With HSE06+D3, we obtain for As2SO2 (P1, no. 1) (P1 chemical order, 67% hetero-pairs) an energy difference ΔE with respect to the C2 ordered configuration of -22.31 meV/atom.